Calculated properties

1. tetragonal Al3Rh2Fe (P4/mmm), shear strain of +3.6% between the [100] and [001] directions: PET-OMat-S (machine-learned potential) strain energy Es 6.030 meV/atom, shear component of the stress tensor 4.153 GPa
2. Sc4Pd2AgIn (R-3m), +0.5% biaxial strain in the (11-20) plane: PET-OMat-S (machine-learned potential) strain energy Es 0.331 meV/atom, mean in-plane normal stress in the tension-positive convention 0.540 GPa